Calculated properties

Q: What does PBE give for Zr4GeC3 in P-43m?
A: The density is 5.189 g/cc, the avg. NN distance rNN is 2.276 Å, the cell length a is 5.331 Å and the average bond length from Zr to its 4 closest atoms is 2.320 Å.

Q: What does PBE give for SiTeS in I2_12_12_1?
A: The density is 3.532 g/cc, the avg. NN distance rNN is 2.297 Å, the cell length a is 5.792 Å, the cell length b is 6.429 Å, the unit cell dimension c is 9.482 Å and the average bond length from S to its 2 closest atoms is 2.182 Å.

Task: estimate the PBEsol result for ordered Sc0.5Al0.5N in Cm.
Answer: density 3.366 g/cc, avg. NN distance rNN 1.947 Å and average bond length from Sc to its 4 closest atoms 2.055 Å

Q: What does r2SCAN give for Ir3Te5Se in Cm?
A: The density is 10.18 g/cc, the avg. NN distance rNN is 2.605 Å, the cell length a is 19.81 Å, the cell length b is 3.987 Å, the unit cell dimension c is 5.343 Å and the β (conventional cell) is 91.39 degrees.

Q: What does PBEsol give for ordered HgSe0.25S0.75 in P-43m?
A: The density is 7.694 g/cc, the avg. NN distance rNN is 2.568 Å, the cell length a is 5.953 Å, the average bond length from S to its 4 closest atoms is 2.557 Å and the average bond length from Se to its 4 closest atoms is 2.641 Å.

Q: What does PBE give for IrPd3 in Pm-3m?
A: The density is 14.12 g/cc, the avg. NN distance rNN is 2.770 Å, the cell length a is 3.918 Å, the average bond length from Pd to its 12 closest atoms is 2.770 Å and the average bond length from Ir to its 12 closest atoms is 2.770 Å.

Q: What does PBE give for Ca3MgF8 in Immm?
A: The density is 2.727 g/cc, the avg. NN distance rNN is 2.128 Å, the cell length a is 6.922 Å, the cell length b is 7.214 Å, the unit cell dimension c is 7.231 Å and the average bond length from Mg to its 6 closest atoms is 2.071 Å.

Q: What does r2SCAN give for ordered Mg0.4Cd0.4Hg0.2Te0.2Se0.8 in C2?
A: The density is 5.218 g/cc, the avg. NN distance rNN is 2.622 Å, the cell length a is 13.71 Å, the cell length b is 6.163 Å, the unit cell dimension c is 9.728 Å and the β (conventional cell) is 134.7 degrees.